DFT results

Compound & Symmetry & System & Functional & Remark & Formation energy [eV] \\
\hline
PtTi2ScN & I4/mcm & neutral Pt vacancy, 30-atom cell, from the pure elements & r²SCAN & - & 4.5 \\
NbFeBa2O6 & Fm-3m & neutral Fe vacancy, 40-atom cell, from the pure elements & LDA & not the ground state; doubtful: it includes the strain energy of another functional's geometry & 5.1 \\
CaPtGa & P-6m2 & neutral Pt-on-Ga antisite, 36-atom cell, from the pure elements & HSE06 & doubtful: it includes the strain energy of another functional's geometry & 0.1 \\
NiRuY2 & Fm-3m & neutral Ru vacancy, 32-atom cell, from the pure elements & SevenNet-l3i5 (machine-learned potential) & - & 0.9 \\
ordered Mg0.125Cd0.5Hg0.375S & P3m1 & neutral Hg-on-Cd antisite defect (site 4 of 4), 48-atom cell, from the pure elements & SevenNet-l3i5 (machine-learned potential) & - & 1.0 \\
ordered In0.75Ga0.25As & Pmm2 & neutral Ga vacancy, 32-atom cell, from the pure elements & r2SCAN+D3(BJ)-ATM & - & 3.9 \\
ordered In0.25Al0.75As0.25Sb0.75 & Amm2 & neutral As-on-In antisite defect, 32-atom cell, from the pure elements & rMS-RPBEl & doubtful: it includes the strain energy of another functional's geometry & 1.4 \\
Ta5C2N3 & Cm & neutral Ta vacancy (site 1 of 5), 30-atom cell, from the pure elements & PBEsol & - & 4.2 \\
Ge2Bi2Te5 & P1 & neutral Te vacancy (site 6 of 10), 36-atom cell, from the pure elements & LAK & doubtful: it includes the strain energy of another functional's geometry & 0.6 \\
Cs4TeHI & I4mm & neutral Cs vacancy (next to 2 H), 35-atom cell, from the pure elements & r²SCAN & - & 2.6 \\
RhIrMnTa & I-4m2 & neutral Mn vacancy, 32-atom cell, from the pure elements & MACE-MPA-0 (machine-learned potential) & - & 1.6 \\
SnAl2Ag9 & P4/mmm & neutral Ag vacancy (site 3 of 4), 24-atom cell, from the pure elements & PBEsol+D3(BJ) & doubtful: it includes the strain energy of another functional's geometry & 1.5 \\